* a-Al₂O₃ with an OH site density of 7.2 sites/nm², reaction O-H* + MoCl5 → O-MoCl4* + HCl at a full inhibitor layer of acetylacetone (enol) (bound by Hacac + OH* → C5H7O2* + H2O; 3.6 per nm²), less one molecule per cell,, 1.11 nm² cell, gas at 10 Pa: transition-state theory on HSE06-D3(BJ)//r2SCAN+rVV10 (remark: not checked against measurements; from a constrained structure, not a true saddle; one patch of a glass that a learned potential made; the slab has a lower form; the top may be a constrained point on the way into the layer; with estimated vibrations) Arrhenius activation energy of the reaction from the adsorbed state (400 °C) 0.39 eV, log10 of the rate constant of the reaction from the adsorbed state in s⁻¹ (400 °C) 7.4, log10 of the reaction probability per collision (400 °C) -4.7
* bare W(110), reaction Hf(NEtMe)4 → C12H31HfN4* + H* (by C-H scission; Hf(NEtMe)4 = tetrakis(ethylmethylamido)hafnium) at a full inhibitor layer of pyridine (bound by pyridine → C5H4N* + ½ H2; 4.7 per nm²), less one molecule per cell,, 1.48 nm² cell, gas at 10 Pa: transition-state theory on r2SCAN+rVV10 (remark: not checked against measurements; the inhibitors move aside, over an unknown barrier; with estimated vibrations) Arrhenius activation energy of the reaction from the adsorbed state (250 °C) 1.35 eV, log10 of the prefactor of the reaction from the adsorbed state in s⁻¹ (250 °C) 9.4, log10 of the rate constant of the reaction from the adsorbed state in s⁻¹ (250 °C) -3.6, log10 of the reverse rate constant in s⁻¹ (250 °C) 2.1, log10 of the reaction probability per collision (250 °C) -14.1
* a-Si₃N₄ with an areal density of 4.3 per nm² for NH₂ and 4.3 per nm² for NH, reaction N-H* + Si3H8 → N-SiH2(SiH3)* + SiH4, 1.16 nm² cell, gas at 10 Pa: transition-state theory on ωB97M-V//r2SCAN+rVV10 (remark: r2SCAN+rVV10 missed its lab check on sticking probabilities; its edge-sharing tetrahedra may be unusually reactive; one patch of a glass that a learned potential made; other bonds change too; the saddle may be that of another motion; the slab has a lower form) Arrhenius activation energy of the reaction from the adsorbed state (250 °C) 1.18 eV, log10 of the rate constant of the reaction from the adsorbed state in s⁻¹ (250 °C) 1.2, log10 of the reverse rate constant in s⁻¹ (250 °C) -5.5, log10 of the reaction probability per collision (250 °C) -10.2
* clean (100) surface of TiN, reaction HfCl4 → HfCl3* + Cl* at a full inhibitor layer of pyridine (bound by pyridine → C5H4N* + ½ H2; 4.5 per nm²), 1.78 nm² cell, gas at 10 Pa: transition-state theory on r2SCAN+rVV10 (remark: not checked against measurements; from a constrained structure, not a true saddle; other bonds change too; the inhibitors move aside, over an unknown barrier; the top may be a constrained point on the way into the layer; with estimated vibrations) Arrhenius activation energy of the reaction from the adsorbed state (250 °C) 1.49 eV, log10 of the prefactor of the reaction from the adsorbed state in s⁻¹ (250 °C) 13.0, log10 of the rate constant of the reaction from the adsorbed state in s⁻¹ (250 °C) -1.3, log10 of the reverse rate constant in s⁻¹ (250 °C) 1.9, log10 of the forward rate per site in s⁻¹, ignoring the reverse reaction (250 °C) -10.9
* a-SiO₂ with an OH site density of 4.1 sites/nm², reaction O-H* + Ru(PhEt)(Et-chd) → O-Ru(PhEt)(Et-chd·H)* (Ru(PhEt)(Et-chd) = (1-ethyl-1,4-cyclohexadiene)(ethylbenzene)ruthenium) at a full inhibitor layer of acetic acid (bound by AcOH + OH* → C2H3O2* + H2O; 3.4 per nm²), less one molecule per cell,, 1.45 nm² cell, gas at 10 Pa: transition-state theory on optB88-vdW//r2SCAN+rVV10 (remark: not checked against measurements; a spectator ligand has slipped on or left its metal; an unconfirmed saddle; crowded by its periodic images; one patch of a glass that a learned potential made; the slab has a lower form; with estimated vibrations) Arrhenius activation energy of the reaction from the adsorbed state (250 °C) 1.60 eV, log10 of the rate constant of the reaction from the adsorbed state in s⁻¹ (250 °C) -2.4, log10 of the forward rate per site in s⁻¹, ignoring the reverse reaction (250 °C) -7.3
* clean (0001) facet of Ru, reaction Ru(EtCp)(dmpd) → C14H19Ru* + H* (by C-H scission; Ru(EtCp)(dmpd) = (2,4-dimethylpentadienyl)(ethylcyclopentadienyl)ruthenium) at a full inhibitor layer of trimethoxy(propyl)silane (bound by Si(nPr)(OMe)3 → SiC6H15O3* + ½ H2; 1.9 per nm²), less one molecule per cell,, 1.57 nm² cell, gas at 10 Pa: transition-state theory on r2SCAN+rVV10 (remark: not checked against measurements; with estimated vibrations) Arrhenius activation energy of the reaction from the adsorbed state (250 °C) 0.21 eV, log10 of the prefactor of the reaction from the adsorbed state in s⁻¹ (250 °C) 13.1, log10 of the rate constant of the reaction from the adsorbed state in s⁻¹ (250 °C) 11.1, log10 of the reverse rate constant in s⁻¹ (250 °C) 6.5, log10 of the reaction probability per collision (250 °C) 0.0
* bare Mo(110), reaction Mo(CO)6 → Mo(CO)5* + CO* at a full inhibitor layer of trimethylamine (bound by NMe3 → C3H8N* + ½ H2; 3.3 per nm²), 1.54 nm² cell, gas at 10 Pa: transition-state theory on rev-vdW-DF2//r2SCAN+rVV10 (remark: not checked against measurements; from a constrained structure, not a true saddle; the rate leaves out the wait in a deeper state, so may be far too fast; the top may be a constrained point on the way into the layer; with estimated vibrations) Arrhenius activation energy of the reaction from the adsorbed state (250 °C) 0.30 eV, log10 of the rate constant of the reaction from the adsorbed state in s⁻¹ (250 °C) 7.9, log10 of the reverse rate constant in s⁻¹ (250 °C) -5.6, log10 of the reaction probability per collision (250 °C) -5.3
* clean (111) facet of Cu, reaction HfCl4 → HfCl3* + Cl*, 0.88 nm² cell, gas at 10 Pa: transition-state theory on rev-vdW-DF2//r2SCAN+rVV10 (remark: this method missed its lab check on sticking probabilities) Arrhenius activation energy of the reaction from the adsorbed state (250 °C) 0.08 eV, log10 of the rate constant of the reaction from the adsorbed state in s⁻¹ (250 °C) 12.0, log10 of the reverse rate constant in s⁻¹ (250 °C) 11.6, log10 of the forward rate per site in s⁻¹, ignoring the reverse reaction (250 °C) 4.1
* a-HfO₂ with an OH site density of 6.7 sites/nm², reaction O-H* + HfI4 → O-HfI3* + HI at a full inhibitor layer of acetylacetone (enol) (bound by Hacac + OH* → C5H7O2* + H2O; 3.3 per nm²), less one molecule per cell,, 1.19 nm² cell, gas at 10 Pa: transition-state theory on ωB97M-V//r2SCAN+rVV10 (remark: not checked against measurements; an unconfirmed saddle; one patch of a glass that a learned potential made; with estimated vibrations) Arrhenius activation energy of the reaction from the adsorbed state (250 °C) 1.35 eV, log10 of the rate constant of the reaction from the adsorbed state in s⁻¹ (250 °C) 0.1, log10 of the reverse rate constant in s⁻¹ (250 °C) -0.8, log10 of the reaction probability per collision (250 °C) -0.4